Simulation summary

Compound & Space group & lab value & Method & Result \\
\hline
monoclinic P & C2/m, #12 & P (white (cubic), I-43m): density 1.82 g/cm³ & r2SCAN+D4 & mass density 1.97 g cm⁻³; decomposition energy ΔEd (compound minus competing phases) 170 meV atom⁻¹ \\
Mg2CdO3 & P-3m1 & - & DFT-r2SCAN & mass density 5.49 g cm⁻³; decomposition energy ΔEd (compound minus competing phases) 53 meV atom⁻¹; cohesive energy of the solid 4.52 eV per atom \\
trigonal gold indium tin antimonide Au4In3Sn2Sb & P3m1, #156 & - & r2SCAN+rVV10 & mass density 10.56 g cm⁻³; decomposition energy ΔEd (compound minus competing phases) 42 meV atom⁻¹; cohesive energy of the solid 3.46 eV per atom; total density of states (TDOS) at EF 0.35 per eV per atom \\
Li3TbBi2 & P-3m1 & - & DFT-r2SCAN & mass density 7.28 g cm⁻³; total density of states (TDOS) at EF 0.02 per eV per atom \\
CrOs3 & P63/mmc & - & DFT-r2SCAN & mass density 19.11 g cm⁻³; decomposition energy ΔEd (compound minus competing phases) 60 meV atom⁻¹; cohesive energy of the solid 6.90 eV per atom; total density of states (TDOS) at EF 0.83 per eV per atom \\
triclinic lanthanum bismuth nickel oxide LaBi3Ni4O12 & P1, #1 & - & r2SCAN+U & mass density 8.38 g cm⁻³; decomposition energy ΔEd (compound minus competing phases) 36 meV atom⁻¹ \\
Li4Mn3O8 & R-3m & - & r2SCAN+U & mass density 3.85 g cm⁻³; decomposition energy ΔEd (compound minus competing phases) 45 meV atom⁻¹ \\
monoclinic strontium chromium oxide Sr4Cr3O9 & C2, #5 & - & r2SCAN+U & mass density 5.16 g cm⁻³; decomposition energy ΔEd (compound minus competing phases) 10 meV atom⁻¹ \\
hexagonal GaInO3 & P63/mmc, #194 & - & DFT-r2SCAN & mass density 6.71 g cm⁻³; cohesive energy of the solid 4.72 eV per atom \\
hexagonal zirconium ruthenium phosphide Zr5Ru19P12 & P-62m, #189 & - & DFT-r2SCAN & mass density 8.90 g cm⁻³; decomposition energy ΔEd (compound minus competing phases) -13 meV atom⁻¹; cohesive energy of the solid 6.13 eV per atom; total density of states (TDOS) at EF 0.46 per eV per atom \\
LaMn2P2 & I4/mmm & - & revTPSS & mass density 6.35 g cm⁻³; total density of states (TDOS) at EF 0.43 per eV per atom \\
Zn2TeSe & R3m & - & r2SCAN+rVV10 & mass density 5.55 g cm⁻³; decomposition energy ΔEd (compound minus competing phases) 31 meV atom⁻¹; cohesive energy of the solid 2.79 eV per atom \\
cubic titanium iron cobalt germanide TiFeCoGe & F-43m, #216 & - & DFT-r2SCAN & mass density 7.98 g cm⁻³; decomposition energy ΔEd (compound minus competing phases) 82 meV atom⁻¹; cohesive energy of the solid 4.87 eV per atom; total density of states (TDOS) at EF 0.27 per eV per atom \\
monoclinic Mo3Na2O16Te3 & C2, #5 & - & DFT-r2SCAN & mass density 4.78 g cm⁻³; decomposition energy ΔEd (compound minus competing phases) 9 meV atom⁻¹; cohesive energy of the solid 4.72 eV per atom \\
orthorhombic tin telluride SnTe & Pnma, #62 & SnTe (Fm-3m): density 6.478 g/cm³, cohesive energy 568 kJ/mol (heats of formation) & r2SCAN+rVV10 & mass density 6.35 g cm⁻³; decomposition energy ΔEd (compound minus competing phases) 13 meV atom⁻¹; cohesive energy of the solid 3.26 eV per atom \\
rhombohedral ordered Hg0.5Zn0.5O & R-3m, #166 & - & DFT-r2SCAN & mass density 9.20 g cm⁻³; decomposition energy ΔEd (compound minus competing phases) 58 meV atom⁻¹; cohesive energy of the solid 2.87 eV per atom \\
C2Ca-III & - & density 2.17 g/cm³ (III, X-ray density) & r2SCAN+rVV10 & mass density 2.22 g cm⁻³; decomposition energy ΔEd (compound minus competing phases) 104 meV atom⁻¹; cohesive energy of the solid 6.02 eV per atom \\
tetragonal Rh-Co-Sn compound Rh2CoSn & I4/mmm, #139 & - & DFT-r2SCAN & mass density 10.83 g cm⁻³; decomposition energy ΔEd (compound minus competing phases) 15 meV atom⁻¹; cohesive energy of the solid 4.98 eV per atom; total density of states (TDOS) at EF 0.35 per eV per atom \\
monoclinic Cr5Te8 & - & - & DFT-r2SCAN & mass density 6.32 g cm⁻³; decomposition energy ΔEd (compound minus competing phases) -2 meV atom⁻¹; cohesive energy of the solid 3.18 eV per atom; total density of states (TDOS) at EF 0.30 per eV per atom \\
orthorhombic bismuth vanadium oxide Bi24V2O41 & P222, #16 & - & DFT-HSE06 & mass density 8.72 g cm⁻³; decomposition energy ΔEd (compound minus competing phases) -4 meV atom⁻¹ \\
tetragonal silver zinc gallium sulfide AgZn2GaS4 & I-42m, #121 & - & DFT-r2SCAN & mass density 4.42 g cm⁻³; decomposition energy ΔEd (compound minus competing phases) 10 meV atom⁻¹; cohesive energy of the solid 3.36 eV per atom \\
LaCo2H6 & Cmmm & - & DFT-r2SCAN & mass density 5.66 g cm⁻³; decomposition energy ΔEd (compound minus competing phases) 53 meV atom⁻¹; cohesive energy of the solid 3.41 eV per atom \\
LiGaAs2O7 & C2 & LiGaAs2O7 (monoclinic): density 4.543 g/cm³ (X-ray density from lattice parameters) & DFT-r2SCAN & mass density 4.52 g cm⁻³; decomposition energy ΔEd (compound minus competing phases) -3 meV atom⁻¹; cohesive energy of the solid 4.41 eV per atom \\
tetragonal ordered Mg0.5Hg0.5Te & I-42d, #122 & - & r2SCAN+rVV10 & mass density 5.86 g cm⁻³; decomposition energy ΔEd (compound minus competing phases) 15 meV atom⁻¹; cohesive energy of the solid 2.47 eV per atom \\